First-principles data

Task: estimate the mBEEF result for IrAl3 (Cmcm, orthorhombic).
Answer: density of states within about 0.2 eV of the Fermi level 0.200 states/eV per atom

Q: What does DFT (LDA) give for TaPd2 (Cmcm, orthorhombic)?
A: The density of states within about 0.2 eV of the Fermi level is 0.634 states/eV per atom.

Q: What does DFT-r2SCAN give for Rh3Pt (Cmmm)?
A: The density of states within about 0.2 eV of the Fermi level is 1.468 states/eV per atom, the mean Fermi velocity is 4.209 10⁵ m/s, the Drude plasma energy (mean over directions) is 8.984 eV, the resistivity times mean free path, ρλ (mean over directions) is 3.548 10⁻¹⁶ Ω m² and the energy relative to the I4/mmm structure is 14.36 meV/atom.

Q: What does DFT-PBEsol give for SrAuGaN (P4/nmm, tetragonal) (remark: doubtful)?
A: The density of states within about 0.2 eV of the Fermi level is 0.249 states/eV per atom.

Task: estimate the DFT-PBEsol result for MgSc2HfN4 (P2/m) (+3% uniaxial strain along [100]).
Answer: density of states within about 0.2 eV of the Fermi level 0.042 states/eV per atom, energy relative to the unstrained cell 11.34 meV/atom and uniaxial stress, positive in tension 10.73 GPa

Task: estimate the DFT-HSE06 result for bcc vanadium (+1.5% uniaxial strain along [111], other dimensions held).
Answer: density of states within about 0.2 eV of the Fermi level 1.342 states/eV per atom and mean Fermi velocity 5.123 10⁵ m/s

Task: estimate the DFT-PBEsol result for BaNa2Mg (Fm-3m) (on the lattice of BaCa2Mg).
Answer: density of states within about 0.2 eV of the Fermi level 0.980 states/eV per atom, mean Fermi velocity 3.522 10⁵ m/s, Drude plasma energy (mean over directions) 3.393 eV and resistivity times mean free path, ρλ (mean over directions) 21.27 10⁻¹⁶ Ω m²

Task: estimate the optPBE-vdW result for Mg2NiPd (Fm-3m, cubic).
Answer: density of states within about 0.2 eV of the Fermi level 0.522 states/eV per atom and mean Fermi velocity 5.845 10⁵ m/s

Task: estimate the DFT-PBEsol result for HfZrCu2 (P4mm, tetragonal).
Answer: density of states within about 0.2 eV of the Fermi level 0.563 states/eV per atom, mean Fermi velocity 4.769 10⁵ m/s, shear modulus (Hill average) 57.00 GPa, Young's modulus (Hill average) 149.7 GPa, elastic constant C11 187.2 GPa and elastic constant C12 92.83 GPa

Q: What does DFT-HSE06 give for CaNi2GaSi (I4mm, tetragonal)?
A: The density of states within about 0.2 eV of the Fermi level is 0.425 states/eV per atom, the shear modulus (Hill average) is 36.15 GPa, the Young's modulus (Hill average) is 95.46 GPa, the elastic constant C11 is 158.9 GPa, the elastic constant C12 is 25.15 GPa and the elastic constant C13 is 77.35 GPa.

Task: estimate the LDA (VWN) result for AgPdCuSn (I-4m2, tetragonal).
Answer: density of states within about 0.2 eV of the Fermi level 0.380 states/eV per atom and mean Fermi velocity 8.643 10⁵ m/s

Q: What does DFT-PBEsol give for Al5N2As3 (R3m, rhombohedral) (at 3 GPa)?
A: The density of states within about 0.2 eV of the Fermi level is 0.104 states/eV per atom.

Task: estimate the DFT-PBEsol result for In2Al (I4/mcm, tetragonal).
Answer: density of states within about 0.2 eV of the Fermi level 0.416 states/eV per atom, Drude plasma energy (mean over directions) 8.995 eV, Drude plasma energy (in the basal plane) 9.087 eV, Drude plasma energy (along c) 8.807 eV, resistivity times mean free path, ρλ (mean over directions) 8.225 10⁻¹⁶ Ω m² and resistivity times mean free path, ρλ (in the basal plane) 8.083 10⁻¹⁶ Ω m²

Q: What does DFT-HSE06 give for SrAuCuSi2 (I-4m2, tetragonal) (+1.6% uniaxial strain along [001])?
A: The density of states within about 0.2 eV of the Fermi level is 0.257 states/eV per atom, the energy relative to the unstrained cell is 2.080 meV/atom and the uniaxial stress, positive in tension is 1.881 GPa.

Q: What does r²SCAN+rVV10 give for 1T-manganese diselenide (P-3m1, trigonal)?
A: The density of states within about 0.2 eV of the Fermi level is 0.276 states/eV per atom, the mean Fermi velocity is 4.394 10⁵ m/s, the spin polarisation near the Fermi level is 79.69 % and the largest spin moment on one atom is 3.435 μB.
Experiment gives MnSe2 (pyrite, Pa-3) an ordered moment of 5 μB (for Mn).

Q: What does DFT-r2SCAN give for Ca6Al2O (C2/m, monoclinic)?
A: The density of states within about 0.2 eV of the Fermi level is 0.789 states/eV per atom.

Task: estimate the vdW-DF-cx result for Au3In (P4/mmm, tetragonal).
Answer: density of states within about 0.2 eV of the Fermi level 0.368 states/eV per atom and mean Fermi velocity 10.01 10⁵ m/s

Task: estimate the r²SCAN+SOC result for ZrSi2-type hafnium digermanide (-1% uniaxial strain along [001]).
Answer: density of states within about 0.2 eV of the Fermi level 0.270 states/eV per atom

Q: What does DFT (LDA) give for Ir2Si3 (P-3m1, trigonal) (on the lattice of Co2Si3)?
A: The density of states within about 0.2 eV of the Fermi level is 0.186 states/eV per atom.

Q: What does rev-vdW-DF2 give for Ba2ScO3 (Immm, orthorhombic) (+1.5% uniaxial strain along [001])?
A: The density of states within about 0.2 eV of the Fermi level is 0.129 states/eV per atom, the energy relative to the unstrained cell is 1.689 meV/atom and the uniaxial stress, positive in tension is 1.846 GPa.

Task: estimate the DFT-r2SCAN result for Ta2Rh (I4/mcm, tetragonal).
Answer: density of states within about 0.2 eV of the Fermi level 0.712 states/eV per atom, Drude plasma energy (mean over directions) 3.260 eV, Drude plasma energy (in the basal plane) 3.107 eV, Drude plasma energy (along c) 3.546 eV, resistivity times mean free path, ρλ (mean over directions) 14.72 10⁻¹⁶ Ω m² and resistivity times mean free path, ρλ (in the basal plane) 15.74 10⁻¹⁶ Ω m²

Task: estimate the OFR2 result for Hf2Zr2CN3 (Pmmm, orthorhombic).
Answer: density of states within about 0.2 eV of the Fermi level 0.302 states/eV per atom

Q: What does DFT-PBEsol give for TaSi2C3 (P3m1)?
A: The density of states within about 0.2 eV of the Fermi level is 0.406 states/eV per atom, the shear modulus (Hill average) is 99.87 GPa, the Young's modulus (Hill average) is 259.2 GPa, the elastic constant C11 is 414.2 GPa, the elastic constant C12 is 124.1 GPa and the elastic constant C13 is 102.2 GPa.

Task: estimate the DFT-HSE06 result for LaV2Si2C (P4/mmm, tetragonal).
Answer: density of states within about 0.2 eV of the Fermi level 0.382 states/eV per atom, shear modulus (Hill average) 122.3 GPa, Young's modulus (Hill average) 293.4 GPa, elastic constant C11 353.7 GPa, elastic constant C12 89.40 GPa and elastic constant C13 77.79 GPa

Task: estimate the TASK result for rock-salt indium phosphide (Fm-3m, cubic) (+0.5% biaxial strain in the (110) plane).
Answer: density of states within about 0.2 eV of the Fermi level 0.466 states/eV per atom and mean Fermi velocity 6.840 10⁵ m/s

Q: What does WC give for titanium nitride (+2.4% biaxial strain in the (111) plane)?
A: The density of states within about 0.2 eV of the Fermi level is 0.437 states/eV per atom and the mean Fermi velocity is 6.760 10⁵ m/s.

Task: estimate the r²SCAN+rVV10 result for Hf2Sn (Cmmm, orthorhombic) (+1% biaxial strain in the (100) plane).
Answer: density of states within about 0.2 eV of the Fermi level 0.617 states/eV per atom, energy relative to the unstrained cell 1.851 meV/atom and mean in-plane stress, positive in tension 1.360 GPa

Q: What does DFT-r2SCAN give for Ni2Cu2Al (I4/mmm, tetragonal)?
A: The density of states within about 0.2 eV of the Fermi level is 0.411 states/eV per atom.

Q: What does HISS give for W5Mo4 (I4/mmm, tetragonal)?
A: The density of states within about 0.2 eV of the Fermi level is 0.316 states/eV per atom.

Q: What does DFT-r2SCAN give for Ba2SrY (Pmmm, orthorhombic)?
A: The density of states within about 0.2 eV of the Fermi level is 1.200 states/eV per atom, the mean Fermi velocity is 2.537 10⁵ m/s, the Drude plasma energy (mean over directions) is 2.396 eV and the resistivity times mean free path, ρλ (mean over directions) is 29.17 10⁻¹⁶ Ω m².

Q: What does r²SCAN+rVV10 give for Ga4PAsSb2 (R3m, rhombohedral)?
A: The density of states within about 0.2 eV of the Fermi level is 0.020 states/eV per atom.

Q: What does DFT (LDA) give for MoPtS2Se2 (P-6m2, hexagonal)?
A: The density of states within about 0.2 eV of the Fermi level is 0.530 states/eV per atom.